Simulation summary

Compound & Space group & System & Functional & Result \\
\hline
SnZr$_3$O$_8$ & P-43m, No. 215 & (111) surface, top layer O, then 3 O, from the bulk band edges & DFT (r2SCAN) & IP 7.6 eV \\
dolomite-type SrSnB$_2$O$_6$ & - & (01-12) surface, top layer a half layer of O, then B, O, a half layer of O and SrSn & DFT (r2SCAN) & shift of the outer O atoms toward the vacuum, relative to the slab midplane -1.86 Å \\